Calculated properties

SnGeTeSe (0001) (P63mc) / r2SCAN meta-GGA / surface energy 0.04 J/m2
Li4Rh4Pd4Pt4Ge3Si3 (1 0 0) (C2/m) / RPBE / adsorption energy of O by RPBE 0.47 eV / adsorption energy of CO by RPBE -1.06 eV / adsorption energy of O less that of CO by RPBE 1.53 eV
LiTa7O12 (lithium tantalum oxide) (P-31m) / r²SCAN, with faces that a learned potential relaxed and DFT didn't / formation energy of a 5 nm particle, from slabs that a learned potential relaxed and DFT didn't -2.474 eV per atom
NdRuSiF (P4/nmm), face: (0 0 1) / a learned potential, on slabs that it relaxed and DFT didn't / mean surface energy of the equilibrium shape, from slabs that a learned potential relaxed and DFT didn't 1.46 J/m² / share of the equilibrium shape on its main form of face, from slabs that a learned potential relaxed and DFT didn't 25 % / flatness of the equilibrium shape, from slabs that a learned potential relaxed and DFT didn't 1.7 / elongation of the equilibrium shape, from slabs that a learned potential relaxed and DFT didn't 1 / sphericity of the equilibrium shape, from slabs that a learned potential relaxed and DFT didn't 0.91 / share of the equilibrium shape on {001}, from slabs that a learned potential relaxed and DFT didn't 25 %